First-principles data

NbO11Ta3Tl2 (C2/c) | G0W0@r2SCAN | offset of the lowest direct bandgap above the fundamental bandgap in one-shot GW before excitonic corrections: 0.05 eV
Al5Ti(11-20) surface (P6322) | r²SCAN | vacuum work function: 4.09 eV
O3VZr (R3c) | r2SCAN+U | mean atomic volume: 11.8 Å³ per atom
Ga5O18Pd17Th10 (I4/mmm) | r²SCAN | modulus of rigidity: 59 GPa | Young's modulus: 160 GPa
Ge7Se(100) surface (P2/m) | r²SCAN | surface energy: 0.91 J/m^2
TlFeO3 (Pnma), double counting: following, bands: pbesol, kelvin: 600, wavelength: 633 | PBEsol+DMFT at 600 K with no U on the anions (remark: as a metal, which may be false) | E_g (paramagnetic, DMFT optics): 0.0 eV | DMFT reflectance at 633 nm: 19 % | optical absorption coefficient α at λ = 633 nm (DMFT): 11.2 per μm | ratio of DMFT to DFT optical spectral weight up to 0.5 eV: 32 % | solar absorptance α_s of the smooth metallic surface (DMFT): 79 % | DMFT-calculated visible light transmission (VLT) through a 10 nm metal layer: 72 %
KO3Ru (P63/mmc) | HSE06 | theoretical smallest direct gap: 2.18 eV
Na2NiO4Pb (I212121) | r2SCAN+U | K_0: 111 GPa
BaCaHP(10-11) surface (R3m) | r2SCAN+rVV10 (remark: perhaps lowered by a distortion) | surface energy: 0.50 J/m^2
AlCr12O48Rh7 (R3) | r2SCAN+U | magnetic moment: 0.00 Bohr magnetons per atom
HgP2(110) surface (Pna21) | r²SCAN | surface energy: 0.36 J/m^2
Sn3P4 (P-43m) | a fit to the RPA's screening (on r2SCAN's bands) | screening parameter: 1.20 Å⁻¹
N3Nb2Sc (R-3m) | r²SCAN | mean atomic volume: 10.7 Å³ per atom
ε-Cu3Sn(201) surface (Pmmn) | r²SCAN | vacuum work function: 4.46 eV
Cr3Mg2O8V (R-3m), temperature: 600 | Boltzmann equation in r2SCAN+U (remark: without scattering by spins) | average lattice thermal conductivity at 600 K (r2SCAN+U): 16.7 W/mK | κ_lat along the lowest-conductivity axis (T = 600 K, BTE, r²SCAN+U): 15.38 W/mK | κ_lat anisotropy ratio (max/min) at 600 K from BTE calculations using r2SCAN with a Hubbard U correction: 1.13
O6Se2Te (P21) | r2SCAN+rVV10 | crystallographic density D_x: 4.80 g/cm3 | decomposition energy (negative if stable): 17 meV per atom | cohesive energy per atom: 3.65 eV per atom
Tl2PdAs2Se5 (C2/c), temperature: 300 | r2SCAN+rVV10 | r2SCAN Boltzmann-transport lattice thermal conductivity κ_l along the best-conducting direction at room temperature: 0.61 W/mK | r2SCAN-BTE orientationally averaged lattice thermal conductivity at room temperature in the isotopically pure limit: 0.48 W/mK | four-phonon scattering rate of heat-carrying phonons normalized to their total rate at room temperature (Boltzmann equation, r2SCAN functional): 17.4 % | κ-weighted median phonon MFP (r2SCAN, BTE, 300 K): 10.7 nm | aa component of the lattice thermal conductivity tensor at room temperature (BTE with r2SCAN force constants): 0.43 W/mK | r2SCAN lattice thermal conductivity κ_L in the b direction at room temperature from the phonon Boltzmann equation: 0.45 W/mK
LiPd2Sn(221) surface (Fm-3m) | r²SCAN | vacuum work function: 3.91 eV
platinous iodide (I4/mmm) | r²SCAN | modulus of rigidity: 8 GPa | Young's modulus: 19 GPa
Au4Li (I4/m) | PBEsol | K_0: 135 GPa
AlCd2KTe4 (Pmn21) | r²SCAN | crystallographic density D_x: 4.50 g/cm3 | decomposition energy (negative if stable): 75 meV per atom | cohesive energy per atom: 2.65 eV per atom
O3RhY (Pnma) | r2SCAN with the gap of HSE06, with independent particles | film extinction coefficient at 193 nm: 0.94 | index of refraction of the film at 193 nm: 2.34
SSe3 (P3121), temperature: 600, bands: hse06, carriers: holes, doping: 19 | AMSET without the carriers' screening of phonons (r2SCAN's bands fitted to HSE06's, with spin-orbit coupling) | Fröhlich scattering rate for holes in the pristine material at 600 K: 40.4 per ps | Seebeck coefficient calculated with AMSET at 600 K and a hole concentration of 10¹⁹ cm⁻³: 474 uV/K
Au6O30Pd19Pt2 (C2/m) | r²SCAN | mean atomic volume: 12.9 Å³ per atom